Simulation summary

- TiN (titanium mononitride) in Fm3̄m, No. 225, interstitial hydrogen, competing low-energy geometry, H–N coordination number 1, d(H–nearest ideal N site) = 1.00 Å: RPBE on rescaled r2SCAN geometries (remark: not checked against measurements) relative energy (above r2SCAN's most stable site, which has H next to 4 Ti and 4 N; without zero-point energy) 0.03 eV
- AuAl₂ (purple gold) in Fm3̄m, No. 225, interstitial fluorine, competing low-energy geometry, F–Al coordination number 2, d(F–nearest ideal Al site) = 1.50 Å: r2SCAN (remark: not checked against measurements) relative energy (above r2SCAN's most stable site, which has F next to 2 Al; without zero-point energy) 0.08 eV
- NiAl (nickel monoaluminide) in Pm3̄m, No. 221, interstitial oxygen, alternative low-energy interstitial position, O with 3 Al and 2 Ni neighbours, 1.47 Å from the nearest Ni site of the perfect lattice: PBEsol on rescaled r2SCAN geometries (remark: not checked against measurements) relative energy (above r2SCAN's most stable site, which has O next to 2 Al and 2 Ni; without zero-point energy) 0.04 eV
- CuAl₂ (copper dialuminide) in I4/mcm, No. 140, interstitial hydrogen, competing low-energy geometry, H–Al coordination number 2, d(H–nearest ideal Al site) = 1.40 Å: RPBE on rescaled r2SCAN geometries (remark: not checked against measurements) relative energy (above r2SCAN's most stable site, which has H next to 2 Al; without zero-point energy) 0.00 eV
- RuSi (ruthenium monosilicide) in Pm3̄m, No. 221, interstitial oxygen, another low-energy site, O with 2 Si and 2 Ru neighbors, 1.60 Å from the nearest ideal Si lattice position: PBEsol on rescaled r2SCAN geometries (remark: not checked against measurements) relative energy (above r2SCAN's most stable site, which has O next to 2 Si; without zero-point energy) -0.14 eV
- TiAl₃ (titanium trialuminide) in I4/mmm, No. 139, interstitial boron, alternative low-energy interstitial position, B with 4 Al and 2 Ti neighbours, 1.91 Å from the nearest Ti site of the perfect lattice: r2SCAN (remark: not checked against measurements) relative energy (above r2SCAN's most stable site, which has B next to 5 Al and 1 Ti; without zero-point energy) 0.03 eV
- NiSi (nickel monosilicide) in Pnma, No. 62, interstitial hydrogen, another low-energy site, H with 2 Ni and 2 Si neighbors, 1.58 Å from the nearest ideal Ni lattice position: RPBE on rescaled r2SCAN geometries (remark: not checked against measurements) relative energy (above r2SCAN's most stable site, which has H next to 3 Ni and 2 Si; without zero-point energy) 0.22 eV